the AlB2-type ZrB<sub>2</sub> (11-20) surface was studied in DFT (r2SCAN), where its electron work function equals 4.02 eV. In the lab, ZrB2 (P6/mmm) shows a work function of 3.7 eV (probably effective work function, thermionic emission).
Within DFT (r2SCAN), the (103) surface of PrNiRhAs2 (P4/nmm) is found to have an electron work function of 4.01 eV.
Within DFT (r2SCAN), the tetragonal V<sub>2</sub>WRe<sub>4</sub>Al (1 0 0) surface (I4/mmm, #139) is found to have an electron work function of 4.99 eV.
Within DFT (r2SCAN), the (0001) surface of ZnAl4 (R-3m) (another cut) is found to have an electron work function of 4.14 eV.
Within DFT (r2SCAN), the trigonal PdRhTe<sub>2</sub> (01-12) surface (P-3m1, #164) is found to have an electron work function of 4.78 eV.
Within DFT (r2SCAN), the orthorhombic CaAu (1 0 2) surface (Pnma, #62) is found to have an electron work function of 3.11 eV.
The (112) surface of ScNi2B2C (I4/mmm) (no spin) was studied in DFT (r2SCAN), where its electron work function equals 4.47 eV.
the Heusler Co<sub>2</sub>ZrAl (2 2 1) surface was studied in DFT (r2SCAN), where its electron work function equals 3.58 eV.
The (010) surface of Rb9Sc8O16 (Cmmm) was studied in r²SCAN+rVV10, where its electron work function equals 2.42 eV.
The (102) surface of Mn5GaB2 (I4/mcm) was studied in DFT (r2SCAN), where its electron work function equals 4.49 eV.
The (1-10) surface of Pa2U2Hf5P10 (P-1) was studied in DFT (r2SCAN), where its electron work function equals 3.97 eV.
The (001) surface of BaPd4Al2Si2 (P4/mmm) was studied in DFT (r2SCAN), where its electron work function equals 1.73 eV.
Within r²SCAN+rVV10, the trigonal Pt<sub>2</sub>B (01-11) surface (P-3m1, #164) is found to have an electron work function of 5.45 eV.
the trigonal Ti<sub>2</sub>TaAu<sub>2</sub>B<sub>4</sub> (0001) surface (P-3m1, #164) was studied in DFT (r2SCAN), where its electron work function equals 4.13 eV.
Within DFT (r2SCAN), the (0001) surface of Ru3Cd (P-3m1) is found to have an electron work function of 4.43 eV.
Within DFT (r2SCAN), the hexagonal ZnTa<sub>3</sub>Te<sub>6</sub> (0001) surface (P6<sub>3</sub>22, #182) is found to have an electron work function of 4.39 eV.
Within DFT (r2SCAN), the monoclinic W<sub>3</sub>MoN<sub>6</sub> (0 0 1) surface (P2<sub>1</sub>, #4) is found to have an electron work function of 7.17 eV.
the monoclinic Ti<sub>2</sub>VB<sub>8</sub> (0 0 1) surface (C2/m, #12) was studied in DFT (r2SCAN), where its electron work function equals 6.40 eV.
Within DFT (r2SCAN), the orthorhombic YNiSn<sub>3</sub> (1 0 1) surface (Cmmm, #65) (nonmagnetic calculation) is found to have an electron work function of 3.93 eV.
The (01-12) surface of KGd2H2S2 (R-3m) was studied in DFT (r2SCAN), where its electron work function equals 2.37 eV.
Within DFT (r2SCAN), the tetragonal SmRu<sub>2</sub>Ge<sub>2</sub> (0 0 1) surface (I4/mmm, #139) is found to have an electron work function of 2.53 eV.
the tetragonal LaInSe (0 0 1) surface (P4/nmm, #129) was studied in r²SCAN+rVV10, where its electron work function equals 4.11 eV.
Within DFT (r2SCAN), the orthorhombic Ta<sub>2</sub>NiRhBe<sub>2</sub> (1 1 1) surface (Cmcm, #63) (nonmagnetic calculation) is found to have an electron work function of 4.33 eV.
Within DFT (r2SCAN), the tetragonal Rh<sub>2</sub>TiIn (1 0 0) surface (I4/mmm, #139) is found to have an electron work function of 4.33 eV.